Calculated properties

We ran r2SCAN+D3(BJ) on As substituting for S (site 1 of 3) in Hf2ZrS6 (P-3m1) (1 in 24) and found that its a-axis length is 3.642 Å, its cell length c is 17.56 Å, its average nearest-neighbor distance at the 3-coordinate dopant site is 2.695 Å and its per-atom volume change ΔV/V0 is -0.295 %.

When substitutional N on the O site (N_{O}) (site 1 of 3) in InAlO3 (R3m) (16.7% N) is calculated with PBE+D3(BJ), the a-axis length is 3.255 Å, the cell length c is 18.35 Å, the average nearest-neighbor distance at the doped site is 1.954 Å and the per-atom volume change ΔV/V0 is 1.494 %.